When H3PO4-mediated Si–O bond scission in aqueous SiF3-OGa(OH)2(H2O) (a molecular model of gallium silicate) (3 further explicit waters, etchant at 1 mol/L, associative path) is calculated with ωB97M-V/C-PCM//B3LYP-D4 (remark: this method missed its lab check; includes the metal's uptake of water; the metal may hold too few waters; forms with a further bridge, which can be much lower, were left out), the complexation free energy at 25 °C (reactant complex minus separated reactants) is -30.9 kJ/mol, the Gibbs free energy of the first transition state (Si-O bond formation) relative to the separated reactants at 25 °C is 8.5 kJ/mol, the Gibbs free energy of the first intermediate (adduct) relative to the separated reactants at 25 °C is -17.5 kJ/mol, the free energy of the second transition state (2 hydrogen transfers) with respect to the isolated reactants at 25 °C is 16.9 kJ/mol, the Gibbs free energy of the second intermediate (adduct) relative to the separated reactants at 25 °C is -7.4 kJ/mol and the TS3 free energy referenced to the free reactants (Si-O bond making, 25 °C) is 7.5 kJ/mol.
When a Ga atom (bonded to 4 O; 1.95 Å from the defect) at an O vacancy (charge +2; the missing O was bonded to 2 Ga and 1 Zn; nearest metals Ga at 2.0 Å, Ga at 2.4 Å, Zn at 2.9 Å, Ga at 3.0 Å and Zn at 3.7 Å) in amorphous oxide of Ga and Zn in the atomic ratio 2:1 is calculated with LAK on r²SCAN geometries (remark: such values missed their lab check; a learned potential made the glass; includes a lasting rearrangement of the glass), the quadrupole interaction constant C_Q of the ⁷¹Ga nucleus is -21.9 MHz.
We ran LAK on r²SCAN geometries on an O atom (bonded to 2 In and 1 Ga; 3.55 Å from the defect) at interstitial H (charge +1; as a hydroxyl; nearest metals Ga at 2.5 Å, Ga at 2.5 Å, Zn at 2.6 Å, In at 2.7 Å and In at 2.7 Å) in amorphous In-Ga-Zn oxide (In:Ga:Zn = 2:1:2) (remark: such values missed their lab check; a learned potential made the glass; includes a lasting rearrangement of the glass) and found that its C_Q (e²qQ/h) of ¹⁷O is 4.61 MHz.
When H2O2 on Rh(111) with 1.9 preadsorbed MeCp ligands per nm² (1.57 nm² cell) is calculated with rev-vdW-DF2 (remark: this method missed its lab check on clean surfaces), the adsorbate binding energy (negative = attractive) is -0.72 eV.
When a free-standing (-111) slab of monoclinic (P21/c) HfO2 with 5 cation layers (with 1 HF taken up on each face per 44 Å² cell) is calculated with one-shot HSE06 on r²SCAN+rVV10 orbitals and geometries (remark: this method missed its lab check; sensitive to the arrangement of H; the k-mesh can miss a band edge), the mean bulk-based ionization potential (IP) of the top and bottom surfaces is 7.62 eV.
We ran LAK on r²SCAN geometries on an O atom (bonded to 1 In and 2 Ga at 1.86 to 2.10 Å) in amorphous oxide of In and Ga in the atomic ratio 1:1 (defect-free, quenched sample 7) (remark: such values missed their lab check; a learned potential made the glass) and found that its C_Q (e²qQ/h) of ¹⁷O is 4.63 MHz.
We ran PBEsol on interstitial B in zinc-blende GaAs (F-43m) (charge -1) (remark: from a small supercell, whose images affect the defect strongly) and found that its on-site IFC of B (softest axis) is 10.6 eV/Å², its on-site IFC of B (intermediate axis) is 14.7 eV/Å² and its on-site IFC of B (stiffest axis) is 15.7 eV/Å².
When an O vacancy with added F (charge +1; 1.4 Å into the amorphous Al2O3 from the interface; nearest its centre are F at 0.0 Å, Al at 1.7 Å and O at 2.5 Å) in a stack of amorphous Al2O3 on cubic bixbyite In2O3(001) is calculated with PBEsol on HSE06 geometries (remark: atoms' shifts narrowly missed their lab check; one small model of the interface), the defect-induced Al 2p BE shift in the initial-state approximation (one atom, 2.9 Å from the defect center) is 0.25 eV, the defect-induced O 1s BE shift in the initial-state approximation (one atom, 3.0 Å from the defect center) is 0.40 eV, the initial-state O 1s core-level shift (CLS) in binding energy due to the defect for a single atom at 3.1 Å from its centre (3rd highest in value of 3 inequivalent sites there) is 0.21 eV, the initial-state ΔBE of O 1s induced by the defect, mean of 2 atoms at 3.1 Å from the defect's centre, the 2nd most positive of 3 sorts at that distance is 0.29 eV, the defect-induced initial-state O 1s binding-energy shift for one atom 3.1 Å from the defect center (highest value among 3 site types at that distance) is 0.63 eV and the defect-induced O 1s BE shift in the initial-state approximation (one atom, 3.2 Å from the defect center) is 0.25 eV.
We ran binary-encounter-Bethe (BEB) theory on G0W0 levels//ωB97X-D3(BJ) on gaseous BH2(NEtMe) (name: (ethylmethylamino)borane) (remark: not checked against measurements) and found that its total electron impact ionisation cross-section at 10 eV is 0.0235 Å², its total electron impact ionisation cross-section at 12 eV is 0.301 Å², its total electron impact ionisation cross-section at 15 eV is 1.47 Å², its total electron impact ionisation cross-section at 20 eV is 4.55 Å², its total electron impact ionisation cross-section at 30 eV is 9.17 Å² and its total electron impact ionisation cross-section at 50 eV is 12.9 Å².
When gaseous AsHMe2 (name: dimethylarsine) is calculated with binary-encounter-Bethe (BEB) theory on G0W0 levels//ωB97X-D3(BJ) (remark: not checked against measurements), the total electron impact ionisation cross-section at 70 eV is 11.2 Å², the total electron impact ionisation cross-section at 100 eV is 10.5 Å², the total electron impact ionisation cross-section at 200 eV is 7.99 Å², the total electron impact ionisation cross-section at 500 eV is 4.52 Å² and the total electron impact ionisation cross-section at 1000 eV is 2.70 Å².
We ran PBEsol on Cu replacing Al at the coincidence interface between RuAl(110) and Ti(0001) (one solute atom per 1.26 nm², matched at 10:18 surface cells, rotated by 5.3°, Ti strained by -2.2% and -4.2%) (remark: the same calculation in r2SCAN missed its lab check; an idealized interface, with no sites tried inside the Ti; a lower structure may exist; a lower, rearranged form isn't counted; the conductor would break within itself first) and found that its Δ(2γ_int) per solute atom in the Rice-Wang model, solute on the Ti fracture surface (negative = embrittling) is 1.84 eV.
When an O vacancy in the near-interface region of amorphous HfO2 on a single WSe2 layer (3.2 Å into the amorphous HfO2 from interface 1, at a site bonded to 3 Hf) is calculated with r²SCAN+rVV10 (remark: one site in one model; a nearby site is lower; a lower state of another sort isn't counted; the defect moves or rebonds away from this site; a lower structure may be missing; the same calculation in HSE06 missed its lab check), the defect effective U parameter centered on charge state +1 is 0.31 eV.
When Pbca-phase HfO2:Ca (Ca on 3.12% of cation sites) with compensating vacancies on 1.56% and further uncompensated vacancies on 3.12% of O sites (stress-free, one quasi-random Hf31CaO61 cell) is calculated with PBEsol (remark: not checked against measurements), the ΔE relative to the polar Pca2_1 phase is -13.4 meV per formula unit.
We ran PBEsol + dilute-defect thermodynamics on one extra Zr atom in Zr3Al (Pm-3m, no. 221) (having taken the site of one Al, which it pushed off) (remark: not checked against measurements; a host atom left its site as it relaxed) and found that its effective E_f of the defect in stoichiometric material at low T is 4.46 eV.
When the reactant complex of the gas-phase ligand exchange Ru(CH3)F4 + Al(CH3)3 → Ru(CH3)2F3 + Al(CH3)2F (quartet) is calculated with r²SCAN-D4//ωB97X-D3(BJ) (remark: not checked against measurements), the 298 K enthalpy referenced to the isolated reactants is -79.5 kJ/mol.
We ran RPBE ΔSCF on r²SCAN+rVV10 geometries on an I atom (bonded to Si, and to Ru of the surface; one of 3 alike) of intact adsorbed SiI4 on O(2×2)/Ru(0001) surface with hcp-site O at 1/4 ML coverage (coverage 0.99 per nm²) (remark: its lab check passed, but had no case like this; at best metastable, as a reacted form is lower) and found that its I 3d5/2 BE (vs. E_F, one-point calibration to experiment) is 619.73 eV.
When a Ga atom (neighbours O at 1.84, 1.87, 1.89 and 2.09 Å; H at 1.77 Å; nearest metal Zn at 2.93 Å; 1.77 Å from the defect) at interstitial H (charge -1; as H on metal; nearest metals Ga at 1.8 Å, In at 1.9 Å, Ga at 3.1 Å, Ga at 3.3 Å and Ga at 3.3 Å) in a-In–Ga–Zn–O with cation ratio In:Ga:Zn = 1:3:2 is calculated with r2SCAN (remark: not checked against measurements; a learned potential made the glass; usually not the lowest form at this charge; includes a lasting rearrangement of the glass; without the cell's charged background, about 0.2 eV higher per unit of positive charge; with the core hole its sign may differ), the initial-state gallium 1s core-electron binding energy minus its mean value in the film without defects is 0.20 eV and the change in the atom's initial-state Ga 1s binding energy on introducing the defect is -0.06 eV.
When an O atom (in OH; bonded to H, and to 3 La of the surface; donating an H bond to O) of reacted H2O2 (split into 2 × OH (on La)) on clean hexagonal La2O3(0001) (coverage 0.83 per nm²) is calculated with r²SCAN ΔSCF on r²SCAN+rVV10 geometries (remark: not checked against measurements; other products may be lower), the ΔE_IS(O 1s) relative to O bonded to H and O in gaseous H2O2 is -2.77 eV.
When the band of the O-H stretch of OH bonded to two Al (the higher in wavenumber of 2 such; 3 modes per cell) at the reacting site before the step Ru(dmbd)(CO)3 → Ru(dmbd)(CO)2* + CO (dmbd = 2,3-dimethylbutadiene) on hydroxyl-terminated α-Al2O3(0001) (15.3 μ-OH/nm²) (1.4 nm² cell) is calculated with rev-vdW-DF2 (remark: such values missed their lab check in r2SCAN+rVV10), the intensity-weighted mean harmonic frequency is 3732 cm⁻¹.
We ran r²SCAN+rVV10 on r²SCAN geometries on Rh interstitial in hydrogenated amorphous silicon nitride (a-SiN:H, 20 at.% H) (charge 0, mean over cells) (remark: not checked against measurements; the glass is a bond-switching model; a lower path may be missing; the guest binds to a flaw of the glass in some cells) and found that its overall barrier to travel 10 Å from the most stable position is 2.09 eV.
When an O atom (bonded to 4 In at 2.08 to 2.22 Å) in amorphous In-Ga-Zn oxide (In:Ga:Zn = 10:1:1) (defect-free, quenched sample 5) is calculated with LAK on r²SCAN geometries (remark: such values missed their lab check; a learned potential made the glass), the C_Q (e²qQ/h) of ¹⁷O is -1.60 MHz.
When perovskite BaTiO3 with 4 Pb for Ba in 8 formula units (one quasi-random cell, stress-free, space group P42mc, pseudocubic axes a ≤ b ≤ c) is calculated with PBEsol (remark: the same calculation in PBEsol on the r2SCAN+rVV10 structure missed its lab check), the optical dielectric constant ε_opt (E ∥ a) is 6.81, the optical dielectric constant along the b axis is 6.81 and the high-frequency dielectric constant along c is 6.17.
When an In atom (bonded to 6 O; 3.57 Å from the defect) at an O vacancy (charge +2; the missing O was bonded to 2 In and 1 Ga; nearest metals Ga at 1.7 Å, In at 2.1 Å, In at 2.3 Å, In at 3.2 Å and Ga at 3.3 Å) in a-In–Ga–Zn–O with cation ratio In:Ga:Zn = 3:1:1 is calculated with r2SCAN (remark: such values missed their lab check, which had only other elements; a learned potential made the glass; the sign means little, as η is near 1), the nuclear quadrupole interaction constant C_Q(¹¹⁵In) is 213 MHz and the quadrupole asymmetry parameter η is 0.91.
When an O atom (bonded to 1 In, 1 Ga and 2 Zn at 1.87 to 2.37 Å) in amorphous phase of InGaZnO4 (3 K/ps quench) (defect-free, quenched sample 6) is calculated with r²SCAN with semicore states (remark: such values missed their lab check; a learned potential made the glass), the C_Q (e²qQ/h) of ¹⁷O is 2.90 MHz.
We ran r²SCAN+rVV10 on AlMe2(OiPr) adsorbed on bare β-Si3N4(0001) (coverage 0.67 per nm², intact) (remark: not checked against measurements; counts from the monomer, though the vapour can be largely dimers; the surface is metastable, as it has a lower form; at best metastable, as a reacted form is lower in r2SCAN+rVV10) and found that its electronic adsorption energy ΔE_ads, exothermic negative is -5.40 eV.
We ran transition-state theory on rev-vdW-DF2//r²SCAN+rVV10 on the reaction O-AlEt2* + H2O2 → O-AlEt(OOH)* + C2H6 (co-reactant's ligand exchange; following O-H* + AlEt3 → O-AlEt2* + C2H6; the grafted Al is bonded to one O and one OH of the surface) on α-cristobalite SiO2(101) with 4.9 single silanols per nm² (1.63 nm² cell) (remark: r2SCAN+rVV10 missed its lab check on barriers) and found that its base-10 logarithm of the forward reaction rate (s⁻¹ per vacant site) for the gaseous reactant at 1 Torr and 100 °C is 4.3, its base-10 logarithm of the forward reaction rate (s⁻¹ per vacant site) for the gaseous reactant at 1 Torr and 200 °C is 3.4, its base-10 logarithm of the forward reaction rate (s⁻¹ per vacant site) for the gaseous reactant at 1 Torr and 300 °C is 2.9, its base-10 logarithm of the forward reaction rate (s⁻¹ per vacant site) for the gaseous reactant at 1 Torr and 400 °C is 2.5, its base-10 log of the elementary-step rate constant, in s⁻¹, from the adsorbed initial state at 100 °C is 5.6 and its base-10 log of the elementary-step rate constant, in s⁻¹, from the adsorbed initial state at 200 °C is 7.1.
When a neutral Pb atom on Si's site in clean Si(001)-(2×1) surface, ε_xx = ε_yy = +1.5% (2.44 nm² cell) is calculated with r²SCAN+rVV10, the average Pb–host bond length in the topmost atomic layer is 2.79 Å, the bond length averaged over all bonds from a second-atomic-layer Pb atom to the host lattice is 2.68 Å, the mean host–Pb bond length for substitutional Pb in the third atomic layer between the dimer rows is 2.63 Å, the ⟨d(Pb–host)⟩, layer 4, between dimer rows is 2.62 Å, the mean lead–host bond length in the fourth atomic layer under a dimer row is 2.60 Å and the mean bond length ⟨d(Pb–host)⟩ for Pb at a site in the 6th atomic layer is 2.59 Å.
When the elementary step Ru(CH2C(CH)CH2)(CO)3* → Ru(CO)3* + CH2C(CH)CH2* over Al–Ru-terminated RuAl(110) is calculated with harmonic transition-state theory on r²SCAN+rVV10//rev-vdW-DF2 (remark: the same calculation in rev-vdW-DF2 missed its lab check on barriers; the barrier may be far too high, as the path may not begin at the reactant's lowest pose; the slab's lower magnetic state isn't used), the common logarithm of the rate constant of the back reaction in s⁻¹ per site, at 300 °C and unit coverages is 8.7.
We ran PBEsol on carbon atoms inserted at random interstitial positions in NiSi (Pnma, no. 62) (3.1 per 100 lattice sites, begun on the site that a DFT search chose) (remark: the interstitials may not be on their most stable site) and found that its energy change per interstitial atom on starting instead at the ML-potential-chosen site is 0.13 eV.
We ran RPBE on r²SCAN geometries on vacancy-mediated migration of Cr in MoP (P-6m2, no. 187) (on Mo's site, paired with a vacancy of Mo) (remark: not checked against measurements) and found that its binding energy of the solute–vacancy pair (positive values mean binding) is 0.02 eV.
We ran ωB97M-V//ωB97X-D3(BJ) on the gas-phase dissociative ionization e⁻ + InCl(NMe2)2 → InCl(NMe2) + NMe2⁺ (rearranged) + 2 e⁻ (remark: not checked against measurements) and found that its 0 K thermochemical limit for the reaction is 7.96 eV.
We ran HSE06 ΔSCF on r²SCAN+rVV10 geometries on a surface Cl atom (bonded to Al of the adsorbate; 0.5 Å below the adsorbate-free surface's top heavy atom) beside reacted AlMe3 (split into C2H6AlCl (with Cl from the slab, on Cl) and CH3 (on Si)) on Si0.5Ge0.5(100)(2×1) surface with one chlorine atom bonded to each end of every dimer (coverage 0.82 per nm²) (remark: its lab check passed, but had no case like this; one random arrangement of the alloy; other products may be lower) and found that its Cl 2p3/2 binding energy (referenced to the vacuum level of the adsorbate-free surface, calibrated to one measured line) is 203.94 eV.